Computed values

compound & space group & theory & result \\
\hline
LiLaPdGe$_2$ & I-4m2, no. 119 & r2SCAN meta-GGA & highest Ge NQR frequency 4.45 MHz \\
InAgRb2Cl6 double perovskite & - & r²SCAN+rVV10 & highest Cl NQR frequency 13.3 MHz \\
CrRh3S4 & P-43m & r2SCAN meta-GGA & highest S NQR frequency 7.31 MHz \\
Ra$_2$GdSbO$_6$ & Fm-3m, no. 225 & r2SCAN meta-GGA & highest O NQR frequency 1.33 MHz \\
Cs2TlRhBr6 & Fm-3m & r²SCAN+rVV10 & highest Br NQR frequency 152 MHz \\
La$_4$Cd$_2$TlIn & R-3m, no. 166 & r2SCAN meta-GGA & highest In NQR frequency 0.251 MHz \\
AgCu$_3$Mn$_4$O$_{12}$ & Im-3, no. 204 & r²SCAN+U & highest O NQR frequency 1.29 MHz \\
V$_4$Si$_2$CN & P-3m1, no. 164 & r2SCAN meta-GGA & highest N NQR frequency 0.033 MHz \\
double perovskite Cs$_2$CuSbBr$_6$ & - & r²SCAN+rVV10 & highest Br NQR frequency 120 MHz \\
Ba$_2$CaAsO$_6$ & Fm-3m, no. 225 & r2SCAN meta-GGA & highest O NQR frequency 1.26 MHz \\
BaBi$_4$Cu$_3$O$_{12}$ & Im-3, no. 204 & r²SCAN+U & highest O NQR frequency 1.84 MHz \\
Cs$_2$KUCl$_6$ & Fm-3m, no. 225 & r²SCAN+U & highest Cl NQR frequency 1.42 MHz \\
Ac$_2$AlRhO$_6$ & Fm-3m, no. 225 & r2SCAN meta-GGA & highest O NQR frequency 1.56 MHz \\
elpasolite-type (NH$_4$)$_2$NaGaF$_6$ & - & r2SCAN meta-GGA & highest H NQR frequency 0.168 MHz; zz component of the F electric-field-gradient tensor in its principal axis system 8.35 ×10²¹ V/m²; quadrupole asymmetry parameter for fluorine 0.00 \\
LiInHfBr$_6$ & P-31c, no. 163 & r²SCAN+rVV10 & highest Br NQR frequency 57.6 MHz \\
Y2ZrInO & P4/mmm & r2SCAN meta-GGA & highest O NQR frequency 0.383 MHz \\
Ba$_2$SrTeO$_6$ & Fm-3m, no. 225 & r2SCAN meta-GGA & highest O NQR frequency 1.64 MHz \\
Ni$_7$Sn$_2$GeAs$_2$ & I4/mmm, no. 139 & r2SCAN meta-GGA & highest As NQR frequency 40.8 MHz \\
Ba$_2$PdPoO$_6$ & Fm-3m, no. 225 & r2SCAN meta-GGA & highest O NQR frequency 2.71 MHz \\
ScWRu$_2$ & P4/mmm, no. 123 & r2SCAN meta-GGA & highest Ru NQR frequency 13.9 MHz \\
HgRh$_2$S$_4$ & Fd-3m, no. 227 & r2SCAN meta-GGA & highest S NQR frequency 2.09 MHz \\
Cs2CaCdCl6 & Fm-3m & r²SCAN+rVV10 & highest Cl NQR frequency 7.57 MHz \\
CaCu$_3$Ga$_2$Sb$_2$O$_{12}$ & Pn-3, no. 201 & r²SCAN+U & highest Sb NQR frequency 5.05 MHz; zz component of the O electric-field-gradient tensor in its principal axis system -8.69 ×10²¹ V/m²; quadrupole asymmetry parameter for oxygen 0.88; O quadrupolar coupling constant C$_Q$ (absolute value) 5.38 MHz; highest O NQR frequency 1.45 MHz \\
A-site-ordered perovskite YCu$_3$Mn$_4$O$_{12}$ & Im-3, no. 204 & r²SCAN+U & highest O NQR frequency 1.37 MHz \\